Experimentally, Ag2S (α, P21/c) at ambient pressure has a band gap of 0.9 eV (bulk, approximate value).
Task: estimate the PBEsol result for silver sulfide in Fm-3m (under 4 GPa pressure).
Answer: calculated VBM–CBM gap 0.00 eV

Task: estimate the PBE result for a 2D form of ordered InSe0.5S0.5 (under an in-plane biaxial strain of +0.5%).
Answer: orientationally averaged effective hole mass (harmonic average) 3.438 m_0

Q: What does WC give for ordered Hf0.5Zr0.5O2 in P-4m2 (under biaxial strain of +2% in the (001) plane)?
A: The V/N is 11.4 Å3/atom.

Q: What does PBE+D3(BJ) give for indium monoselenide in F-43m?
A: The V/N is 34.4 Å3/atom.

Task: estimate the PBE result for a sheet of Sb2SeTe2 (+0.5% biaxial strain in its plane).
Answer: total energy per atom referenced to zero strain 0.338 meV/atom and mean in-plane stress (σ_xx + σ_yy)/2 (negative in compression) 0.384 N/m

Q: What does LDA give for Ag2Cl3K in Immm?
A: The V/N is 21.8 Å3/atom.

Q: What does PET-MAD-S 1.6 (machine-learned potential) give for LiAuSe in P63/mmc?
A: The V/N is 20.3 Å3/atom.

Task: estimate the PBEsol result for HfMoSi in Ima2.
Answer: calculated VBM–CBM gap 0.00 eV

Q: What does rigid-ion Morse (force field) give for Ba2SrTi3O9 in Cmmm (+0.8% uniaxial strain along [100])?
A: The total energy per atom referenced to zero strain is 0.582 meV/atom and the uniaxial stress σ (positive in tension) is 1.874 GPa.

Q: What does LDA give for AuSbS2 in C2/m?
A: The Fermi-level density of states is 0.231 states/eV per atom and the Fermi-surface average of v_F is 8.183 10⁵ m/s.

Task: estimate the PBEsol result for a 2D form of MoReSe4 (under an in-plane biaxial strain of +1%).
Answer: density of states N(E) averaged over approximately E_F ± 0.2 eV 0.457 states/eV per atom, total energy per atom referenced to zero strain 2.115 meV/atom and mean in-plane stress (σ_xx + σ_yy)/2 (negative in compression) 1.098 N/m

Q: What does LDA (VWN) give for Ge2SbGaTe5 in P3m1 (P3m1 order with 10% unlike pairs) (remark: doubtful: it includes the strain energy of another functional's geometry)?
A: The total energy with respect to the P3m1 configuration with 20% unlike-atom pairs is 8.967 meV/atom.

Q: What does PET-OMat-S (machine-learned potential) give for ordered In0.75Ga0.25N in P3m1 (+1.6% uniaxial deformation along [0001], cell otherwise fixed)?
A: The total energy per atom referenced to zero strain is 2.793 meV/atom and the uniaxial stress σ (positive in tension) is 3.745 GPa.

Task: estimate the r2SCAN result for SnP in F-43m.
Answer: density of states N(E) averaged over approximately E_F ± 0.2 eV 0.987 states/eV per atom and Fermi-surface average of v_F 4.822 10⁵ m/s

Task: estimate the LDA result for ordered Hf0.5Ti0.5Cl4 in P2 (remark: doubtful).
Answer: orientationally averaged effective hole mass (harmonic average) 1.889 m_0

Q: What does rev-vdW-DF2 give for O8P2SiW in Pm?
A: The mass per unit volume is 4.453 g cm⁻³, the mean nearest-neighbour (NN) spacing is 1.661 Å, the cell length a is 4.740 Å, the cell parameter along the b axis is 6.609 Å, the cell parameter along the c axis is 4.893 Å and the lattice angle β of the conventional cell is 102.1 deg.